Simulation summary

| Compound | Space group | System | Method | Result |
|---|---|---|---|---|
| monoclinic Pt2NiCu3(100) slab | C2/m, #12 | d_slab = 15.6 Å | HSE12s | workfunction 4.68 eV |
| trigonal PdAuSnSb(11-20) slab | P3m1, #156 | d_slab = 8.4 Å | DFT (PBEsol) | DOS within ~0.2 eV of EF 0.452 states/eV per atom |